Computed values

Formula  Method  Remark  Result
one Re atom on free-standing graphene with a trivacancy  r²SCAN+rVV10  this method missed its lab check; a second code binds it more weakly  binding energy (at its deepest site, against the free atom, positive if bound) 9.45 eV; energy relative to the free atom (at the transition state for passing through) -9.20 eV
single Au atom on freestanding 1H-phase MoS2 monolayer with both S atoms removed from each of two neighbouring columns  rev-vdW-DF2 on r²SCAN+rVV10 geometries  the same calculation in r2SCAN+rVV10 missed its lab check  binding energy (at its deepest site, against the free atom, positive if bound) 3.17 eV; energy relative to the free atom (at the transition state for passing through) -0.82 eV; energy relative to an adatom on the pristine sheet (at its deepest site) -2.27 eV; energy relative to an adatom on the pristine sheet (at the transition state for passing through) 0.08 eV